Q: What does DFT (PBE) give for Ti4CN3 [Cmmm, orthorhombic] (+1.6% uniaxial strain parallel to [001])?
A: The mean atomic volume is 10 Å^3/atom.

Task: estimate the DFT (PBE) result for BaPdZnAs2 [C2/m] (+1.6% biaxial strain in the (001) plane).
Answer: electronic density of states near the Fermi level (within about 0.2 eV) 0.479 states/eV per atom, E(ε) − E(0) 3.481 meV per atom and ⟨σ_∥⟩ (tension positive) 1.672 GPa

Q: What does DFT (PBE) give for Ru6Ge2Si [P-6]?
A: The electronic density of states near the Fermi level (within about 0.2 eV) is 0.850 states/eV per atom.

Task: estimate the DFT (PBEsol) result for TaCoCu [Cmcm].
Answer: net magnetization 0.2 Bohr magnetons per atom

Task: estimate the rev-vdW-DF2 result for MgSnS2 [P4mm, tetragonal].
Answer: a-axis lattice constant 4.911 angstrom, density 3.491 g/cc, average nearest-neighbour interatomic distance 2.553 angstrom, shortest center-to-vertex distance in the Mg coordination polyhedron 2.474 angstrom and longest Mg bond length in the first coordination shell 2.474 angstrom

Q: What does rev-vdW-DF2 give for TiAlGeN [P-6m2, hexagonal] (-2% isotropic strain within the (0001) plane) (remark: doubtful: the k-mesh, or the interpolation on it, may be too coarse)?
A: The electronic density of states near the Fermi level (within about 0.2 eV) is 0.333 states/eV per atom.

Task: estimate the WC result for LiCl [P6_3/mmc, hexagonal] (remark: doubtful).
Answer: harmonic average of the effective mass of holes over crystal directions 2.001 mₑ

Q: What does revPBE give for O3-type CoNaO2?
A: The mean atomic volume is 10 Å^3/atom.